* amorphous indium gallium zinc oxide with an atomic ratio of In:Ga:Zn = 3:2:1, Ga atom (bonded to 5 O; 3.36 Å from the defect) at interstitial H (charge -1; as H on metal; nearest metals In at 1.8 Å, In at 1.9 Å, Ga at 2.9 Å, Ga at 3.0 Å and Ga at 3.1 Å): LAK on r²SCAN geometries (remark: such values missed their lab check; a learned potential made the glass; usually not the lowest form at this charge; includes a lasting rearrangement of the glass) ⁷¹Ga quadrupole coupling C_Q (eQV_zz/h) 5.1 MHz
* dissociative electron capture by gaseous VF₅ to give VF₄⁻ and atomic fluorine: CCSD(T)//ωB97X-D3(BJ) (remark: not checked against measurements; a large triples correction) thermochemical onset at 0 K -0.44 eV
* V₂AlC in No. 194, Naᵢ diffusion: DFT-r2SCAN local magnetic moment on Na in the transition state 0 μB, saddle-point relaxation volume 19.2 Å³, minimum Na-Al distance at the transition state 2.21 Å, minimum Na-V distance at the transition state 2.67 Å
* reaction Ru(hfac)2(CO)2* → Ru(hfac)2(CO)* + CO* on Ru(0001) precovered with 3.8 CO per nm², 1.59 nm² cell, hfac: hexafluoroacetylacetonate: rev-vdW-DF2 (remark: this method missed its lab check on clean surfaces' barriers) forward activation barrier from the adsorbed reactant 0.25 eV, transition-state energy relative to that on the clean surface, both referenced to the gas phase 0.32 eV
* antipolar orthorhombic (Pbca) ZrO₂ doped with 12.5 cat.% Ce, clamped to the polar phase's (111) plane at +2% biaxial strain, in its own lowest orientation, one quasi-random Zr28Ce4O64 cell: DFT (LDA) (remark: not checked against measurements) smallest of the three pseudocubic lattice parameters 5.102 Å, median of the three pseudocubic lattice parameters 5.124 Å, longest pseudocubic lattice parameter 5.280 Å
* β-Si3N4(0001) with 6.0 NH2 and 6.0 NH per nm², band of the symmetric N-H stretch of weakly hydrogen-bonded NH2 bonded to Si (5 modes per cell) at the reacting site before the step N-MoF5* + NH3 → N-MoF4(NH2)* + HF (earlier: MoF6 binds at N-H and loses F as HF; one surface proton had also moved), 1.5 nm² cell: DFT-PBEsol (remark: not checked against measurements) infrared intensity I⊥ (per cell, field perpendicular to the surface plane) 23 km/mol
* bare MgO(100), C atom (bonded to 3 H and C; one of 6 alike) of intact adsorbed SiH2(NHtBu)2, coverage 0.71 per nm²: r²SCAN ΔSCF on r²SCAN+rVV10 geometries (remark: its lab check passed, but had no case like this) C 1s binding energy (referenced to the vacuum level of the adsorbate-free surface, calibrated to one measured line) 289.30 eV
* Ti diffusion along the Σ11 (113)[1-10] symmetric tilt grain boundary in bcc Mo: RPBE (remark: the same calculation in r2SCAN missed its lab check) E(substitutional Ti) − E(most stable Ti state there) 0.00 eV, energy of the Ti interstitial/interstitialcy relative to the lowest-energy Ti configuration there 1.27 eV
* clean Ge(100)-p(2×2) with buckled dimers, O atom (bonded to C and Al, and to Ge of the surface) of intact adsorbed AlMe2(OiPr), coverage 0.78 per nm²: PBEsol ΔSCF on r²SCAN+rVV10 geometries (remark: its lab check passed, but had no case like this) O 1s binding energy (referenced to the vacuum level of the adsorbate-free surface, calibrated to one measured line) 536.74 eV
* Si(OH)₃–CH₃ + H₃O⁺(aq) (Si–C acid hydrolysis, low-k OSG cluster model), 4 further explicit waters, etchant at 1 mol/L, an alternative to the lowest path found, direct path with no adduct: DLPNO-CCSD(T)/CBS//B3LYP-D4 plus ωB97M-V/SMD solvation (remark: this method missed its lab check; probably too high, as the hydronium must stay beside the bond) maximum Gibbs energy rise from the reactants or any minimum to a later transition state at 25 °C 183.6 kJ/mol
* thermal atomic layer deposition of rhodium on Rh(100) from alternating pulses of Rh(hfac)(CO)₂ and CH₃OH, doses: 10 Pa for 2 s then 100 Pa for 10 s, with 5 s purges, hfac: hexafluoroacetylacetonate: a mean-field microkinetic model on r²SCAN+rVV10//rev-vdW-DF2 (worse than guessing on published processes) (remark: this model missed its lab check; the model has no sink for the precursor's carbon, so any that stays limits growth; no growth of Rh, with solid C favoured; that may be false, as this functional puts deposition too far uphill) net areal density of Rh atoms added per cycle at 100 °C 0.00 atoms/nm², net areal density of Rh atoms added per cycle at 200 °C 0.00 atoms/nm², net areal density of Rh atoms added per cycle at 300 °C 0.00 atoms/nm², net areal density of Rh atoms added per cycle at 400 °C 0.00 atoms/nm²
* C in No. 227, hydrogen-germanium pair (Hᵢ–Ge_C), net spin 0 μB at charge +1 and 1 μB at charge 0: HISS (remark: it has rearranged away from the named sites; the pair isn't bound at some charges) total mass-weighted distortion ΔQ (+1/0) 0.80 amu^½ Å, largest single-atom relaxation between charge states +1 and 0 0.38 Å
* α-cristobalite SiO2(101) with 4.9 single silanols per nm², band of the umbrella of CH3 bonded to C (one mode per cell) at the reacting site after the step O-SiMe3* + ZnEt2 → O-ZnEt* + SiMe3Et (earlier: SiMe3(NMe2) binds at O-H and loses NMe2 as HNMe2), 1.6 nm² cell: DFT-PBEsol (remark: such values missed their lab check in r2SCAN+rVV10; the product may have lower forms) harmonic frequency ω 1347 cm-1
* homogeneous gas reaction WO₂Cl₂ + SiCl₃ → WO₂Cl + SiCl₄ (abstraction route): PW6B95-D3(BJ)//ωB97X-D3(BJ) (remark: the same calculation in ωB97M-V missed its lab check on transition metals' reaction enthalpies; strong spin-orbit coupling is left out) ΔrH(298 K) -4.6 kJ/mol
* non-crystalline In-Ga oxide of metal composition In:Ga = 1:2, In atom (bonded to 6 O; 3.28 Å from the defect) at an O vacancy holding two H (charge +2; as one H on metal and a hydroxyl; the missing O was bonded to 3 Ga; nearest metals Ga at 2.0 Å, Ga at 2.1 Å, Ga at 2.3 Å, Ga at 2.8 Å and Ga at 3.1 Å): DFT-r2SCAN (remark: not checked against measurements; a learned potential made the glass; without the cell's charged background, about 0.2 eV higher per unit of positive charge; with the core hole its sign may differ) initial-state indium 1s core-electron binding energy minus its mean value in the film without defects -0.35 eV, initial-state ΔBE(In 1s) vs. the same atom without the defect 0.24 eV
* amorphous In-Ga oxide (In:Ga = 2:1), In atom (bonded to 6 O at 2.08 to 2.36 Å) (the higher in coupling of 2 such), defect-free, quenched sample 4: LAK on r²SCAN geometries (remark: such values missed their lab check, which had only other elements; a learned potential made the glass; the sign means little, as η is near 1) quadrupole coupling constant C_Q of ¹¹⁵In 131 MHz
* an N vacancy with added 2 H near the interface of Si3N4 on Si(001), 2.1 Å into the amorphous Si3N4 from interface 1: DFT-r2SCAN (remark: one site in one model; the defect moves or rebonds away from this site; includes a wider rearrangement of the stack; not checked against measurements) ΔE_pass (molecular H₂ reference, EF at Si midgap, negative if exothermic) -1.25 eV
* amorphous TiSi₂O₆ network, reaction Ti-O + NH3 → Ti-NH2 + H-O of one molecule with one Ti-O bond, at one 1.82 Å bond picked for a low transition state, with the attacked Ti bonded to 6 O, and the leaving O to 1 Si and 1 Ti at an angle of 140° to the bond: r²SCAN on r²SCAN+rVV10 geometries (remark: the same calculation in r2SCAN+rVV10 missed its lab check on reaction energies; a learned potential made the glass; other bonds change too; the search is unsure in glasses with a metal; the attacked bond doesn't fully break) energy change on reaction, starting from the free gas and the gas-free glass (negative when favoured) -0.29 eV
* H₂(a) → 2 H(a) over Ir(211) predosed with H to 9.1 atoms/nm², 1.09 nm² cell: RPBE//rev-vdW-DF2 (remark: a stray imaginary mode, so a lower structure may lie near; the saddle is mainly another motion than the bond's breaking; the clean surface's value is doubtful) transition-state energy relative to that on the clean surface, both referenced to the gas phase 0.02 eV
* gaseous InMe(vinyl), name: methyl(vinyl)indium: binary-encounter-Bethe (BEB) theory on G0W0 levels//ωB97X-D3(BJ) (remark: not checked against measurements) electron-impact total ionization cross section (TICS) at 50 eV 13.1 Å², electron-impact total ionization cross section (TICS) at 70 eV 13.6 Å², electron-impact total ionization cross section (TICS) at 100 eV 13.1 Å², electron-impact total ionization cross section (TICS) at 200 eV 10.4 Å², electron-impact total ionization cross section (TICS) at 500 eV 6.19 Å², electron-impact total ionization cross section (TICS) at 1000 eV 3.79 Å²
* wurtzite ZnO, technetium substituting for zinc, charge +2, spin 1/2, about Cs symmetry, nucleus: Zn with 4 O at 1.92 to 2.10 Å, 3.04 Å from the atom with the most spin, mean of 2 alike: DD-PBE0 on HSE06 geometries (remark: the ground state is unsure) ⁶⁷Zn quadrupolar coupling constant CQ 31.4 MHz, ∫(ρ↑ − ρ↓) dV over the atom's Voronoi cell 0.002 electrons
* amorphous Ga-Zn oxide (Ga:Zn = 1:2), O atom (bonded to 1 Ga and 3 Zn; 3.87 Å from the defect) at an O vacancy (charge 0; the missing O was bonded to 1 Ga and 3 Zn; nearest metals Ga at 1.4 Å, Zn at 1.6 Å, Zn at 2.2 Å, Zn at 2.3 Å and Zn at 3.2 Å): LAK on r²SCAN geometries (remark: such values missed their lab check; a learned potential made the glass) NQCC C_Q for ¹⁷O 3.00 MHz
* amorphous indium gallium zinc oxide with an atomic ratio of In:Ga:Zn = 1:3:6, Zn atom (bonded to 4 O; 3.02 Å from the defect) at interstitial H (charge +1; as a hydroxyl; nearest metals Zn at 2.5 Å, Ga at 2.7 Å, In at 2.8 Å, Zn at 3.0 Å and Zn at 3.1 Å): HSE06 on r²SCAN geometries (remark: such values missed their lab check; a learned potential made the glass; the sign means little, as η is near 1) C_Q(⁶⁷Zn) -15.0 MHz
* bixbyite In₂O₃, tellurium substituting for oxygen, net spin 1 μB at charge +1 and 0 μB at charge 0: DD-r²SCAN (remark: one charge is never the lowest (negative U)) E(+1/0) - E_VBM 2.53 eV, E_CBM - E(+1/0) 0.99 eV
* NiSi in No. 62, unsupported 1.11-nm-thick nanosheet with (001) faces, made, 16 atomic layers, both faces Si-terminated and cut 0.59 Å above the next Ni layer, with 5.9 N atoms/nm² adsorbed in an ordered layer on the top face, 300 K, current along [010]: DFT-r2SCAN (remark: not checked against measurements) ballistic conductance per unit width at E − EF = -0.2 eV 8.80 G₀/nm, ballistic conductance per unit width at E − EF = -0.1 eV 8.85 G₀/nm, ballistic conductance per unit width at E − EF = +0.1 eV 8.36 G₀/nm, ballistic conductance per unit width at E − EF = +0.2 eV 7.31 G₀/nm
* borosilicate glass with four B to 15 Si (modelled as Si30B8O72), one N2 molecule, at one cell's bottleneck, in a ring of 6 Si, 2 B and 8 O atoms, centred 2.04 Å from the nearest atom of the undisturbed glass, closest contact N to O 2.47 Å: transition-state theory on r²SCAN+rVV10 (remark: not checked against measurements; the glass is a bond-switching model; may hold only below about 10^5 Pa; uncertain by an order of magnitude or more; a real film may be far more permeable) log_10 of the 25 °C dilute-gas permeability through that cell, expressed in mol s⁻¹ m⁻¹ Pa⁻¹ -33.8
* hydroxylated α-Al₂O₃(0001) surface with 15.3 bridging OH groups per nm², C atom (in C4H12N2Zr; bonded to 3 H and N; one of 4 alike) of the adsorbed product of the step O-H* + O-Zr(NMe2)3* → (O)2Zr(NMe2)2* + HNMe2 (earlier: Zr(NMe2)4 binds at O-H and loses NMe2 as HNMe2), coverage 0.73 per nm²: HSE06 ΔSCF on r²SCAN+rVV10 geometries (remark: not checked against measurements; the product may have lower forms) shift in C 1s binding energy from C bonded to 3 H and N in gas-phase Zr(NMe2)4 (mean over 8 atoms) -1.12 eV
* InP in No. 186, wurtzite structure, in tension along [2-1-10], other stresses relaxed: DFT-r2SCAN (remark: on a coarse k-mesh that may miss the band edges) bandgap at the r2SCAN peak stress 0.36 eV
* α-GaN, lithium substituting for gallium, charge -2, C3v symmetry, local vibrational mode: the 3rd highest of 7, 2-fold degenerate, in a phonon gap: RPBE at r²SCAN's lattice (remark: its lab check passed, but had no case like this) harmonic frequency ω 544 cm-1
* anatase (TiO₂), nickel substituting for titanium, net spin 1 μB at charge +1 and 0 μB at charge 0: DFT-HSE06 (remark: the same atoms are lower as another defect; the host itself traps this carrier about as well) E(+1/0) - E_VBM 0.82 eV, E_CBM - E(+1/0) 2.85 eV
* bare (100)-oriented copper surface, O atom (bonded to N) of intact adsorbed NO, coverage 0.99 per nm²: r²SCAN on r²SCAN+rVV10 geometries atoms-in-molecules (AIM) charge on O in the ground state -0.45 e, atoms-in-molecules (AIM) charge on O with the core vacancy present and its charge counted -0.47 e, adsorbate Bader electron gain in the core-hole state (overstates charge transfer) 1.04
* gas-phase insertion reaction of SiHCl with HfF₄ giving Hf(SiHClF)F₃: ωB97M-V//ωB97X-D3(BJ) (remark: this method missed its lab check on transition metals' reaction enthalpies; an atom bridges the metal and another atom in the product) ΔrH(298 K) -92.9 kJ/mol, Gibbs free energy change for the reaction at 100 °C and 1 bar -37.9 kJ/mol, Gibbs free energy change for the reaction at 200 °C and 1 bar -22.5 kJ/mol, Gibbs free energy change for the reaction at 300 °C and 1 bar -7.1 kJ/mol, Gibbs free energy change for the reaction at 400 °C and 1 bar 8.3 kJ/mol